First-principles data

| Compound | Case | Theory | Remark | Quadrupole coupling C_Q of ¹⁷O [MHz] | Field-gradient asymmetry η |
|---|---|---|---|---|---|
| InGaZnO4 (amorphous) | O atom (bonded to 2 Ga and 1 Zn; 3.92 Å from the defect) at interstitial H (charge +1; as a hydroxyl; nearest metals Ga at 2.3 Å, Zn at 2.5 Å, Zn at 2.5 Å, In at 2.6 Å and Zn at 2.7 Å) | r2SCAN | such values missed their lab check; a learned potential made the glass | 5.93 | 0.30 |